[PET-OMat-S (machine-learned potential)] CrB-type LaGa (space group Cmcm): formation energy = -0.6 eV/atom
[r2SCAN] La3CdHg2 (space group P-3m1): formation energy = -0.5 eV/atom
[r²SCAN+rVV10] KYS2 (space group R-3m) (remark: doubtful: it includes the strain energy of another functional's geometry): formation energy = -2.3 eV/atom
[rSCAN] AlBPSb (space group P3m1): formation energy = -0.2 eV/atom
[PBEsol] AuCu2In (space group P-3m1): formation energy = 0.1 eV/atom
[r2SCAN] W2CoNi (space group Pmmm): formation energy = 0.1 eV/atom
[MACE-MPA-0 (machine-learned potential)] PtRhCu6 (space group P-6m2): formation energy = 0.0 eV/atom
[AM05] BaCa3S4 (space group Pm-3m): formation energy = -2.1 eV/atom
[PBEsol] NiCu2Zn (space group P4/mmm): formation energy = -0.1 eV/atom
[r²SCAN+D3(BJ)-ATM+SOC] YLiGe (space group P63mc): formation energy = -0.8 eV/atom
[r2SCAN] Ti2RuCu (space group P4/mmm): formation energy = -0.4 eV/atom
[PBEsol] Ge3Sn (space group P-4m2): formation energy = 0.0 eV/atom
[PBEsol] Al2SbP (space group R-3m): formation energy = -0.2 eV/atom
[PBE] NiAs-type MgSe (space group P63/mmc): formation energy = -1.2 eV/atom; vs experiment: MgSe (phase not stated): formation enthalpy -1.41 eV/atom (298 K)
[PET-OMat-S (machine-learned potential)] HfNb2C (space group P63/mmc): formation energy = -0.3 eV/atom
[PBE] NiCuAl2 (space group P4/mmm): formation energy = -0.5 eV/atom